N dangling bond backed by two Si in which S replaces the N, near the interface of Si2N2O on Si(001), 3.2 Å from interface 2 on the amorphous Si2N2O side by r²SCAN (remark: one site in one model; not checked against measurements) => passivation reaction energy (negative if exothermic) exchanging atoms with orthorhombic S8 and N2 molecules (Fermi level at mid-gap of Si) -0.77 eV